Calculated properties

A Sb-on-Si substitution in alpha-quartz SiO2 (charge 0, spin 1/2, about C1 symmetry, nucleus: Sb with 4 O at 1.90 to 1.99 Å, part of the defect and with the most spin) was studied in r²SCAN on HSE06 geometries (remark: the isotropic part lacks core polarization; in a test radical the isotropic part was over 25% off the all-electron value), where its isotropic ¹²¹Sb hyperfine coupling a equals 9829 MHz and its axial ¹²¹Sb hyperfine coupling b (A∥ = a + 2b) equals 133 MHz.
A Sb-on-Si substitution in β-Si3N4 (charge 0, spin 1/2, about Cs symmetry, nucleus: Sb with 4 N at 1.99 to 2.03 Å, part of the defect and with the most spin) was studied in HSE06 (remark: this charge is never the stable one; the isotropic part lacks core polarization), where its isotropic ¹²¹Sb hyperfine coupling a equals 9931 MHz and its axial ¹²¹Sb hyperfine coupling b (A∥ = a + 2b) equals 133 MHz.
Within PBEsol on HSE06 geometries, a defect pair of Sb at a substitutional site and Zn at a substitutional site in diamond cubic Si (charge 0, spin 1/2, about Cs symmetry, nucleus: Sb with 3 Si at 2.54 Å and 1 Zn at 2.57 Å, part of the defect, 3.91 Å from the atom with the most spin) (remark: probably depends on the cell's size; the isotropic part lacks core polarization; in a test radical the isotropic part was over 25% off the all-electron value) is found to have an isotropic ¹²¹Sb hyperfine coupling a of -31.2 MHz and an axial ¹²¹Sb hyperfine coupling b (A∥ = a + 2b) of 6.18 MHz.